chromium monoboride (CrB), slab model of the (001) surface, ca. 7 Å thick, outermost chromium exchanged for tungsten by PBEsol (remark: doubtful) => work function φ 4.22 eV
HfWO₄ (hafnium tungsten oxide) in Cmmm, (010) surface plane, 3.5 Å thick film by LDA => work function φ 4.81 eV
Pt-Pd compound Pt₃Pd₂ in R3̄m, (101̄1) surface plane, 9.5 Å thick film by PBE => work function φ 5.27 eV
NiTi martensite, (010) surface plane, 6.0 Å thick film by PBEsol => work function φ 4.28 eV
PdSeS in Pca21, (010) surface, 17.1 Å film by optB88-vdW => work function φ 4.51 eV
Sn₂Si₃C₄Ge in R3m, (112̄0) surface plane, 6.8 Å thick film by PBEsol => work function φ 4.53 eV
lanthanum dicarbide (LaC₂), slab model of the (110) surface, ca. 14 Å thick, outermost lanthanum exchanged for cerium by r2SCAN => work function φ 2.37 eV
LiOsO3 in R-3c, (11-20) surface, 10.2 Å film by PBEsol => work function φ 5.24 eV
Fe-Co compound Fe₂Co, slab model of the (010) surface, thickness ≈ 8 Å, indexed as {110} in the underlying cubic cell, Mn substituted for the outermost Fe by PBEsol => work function φ 4.92 eV
Ti2SeS in Imm2, (100) surface, 4.9 Å film by rVV10 => work function φ 4.10 eV
NaCl-type aluminum arsenide, (001) surface plane, 15.8 Å thick film by PBEsol => work function φ 4.73 eV
copper diselenide (CuSe₂) in Pnnm, (010) surface plane, 12.5 Å thick film by PBE+D3(BJ) => work function φ 5.11 eV
MoGe (molybdenum germanide) in P6/mmm, (101̄0) surface plane, 15.6 Å thick film by LDA => work function φ 4.53 eV
C11b niobium disilicide, (001) surface plane, 12.2 Å thick film by PW91 => work function φ 4.26 eV; vs lab value: NbSi2 (P6222): work function 4.18 eV (298 K)
Ta-Nb compound TaNb in Cmmm, (010) surface plane, 9.3 Å thick film by PBEsol => work function φ 4.74 eV
Fe2Ni3, (001) film, about 13 Å thick ({110} on the underlying cubic axes), with Co for the outermost Ni by AM05 => work function φ 3.93 eV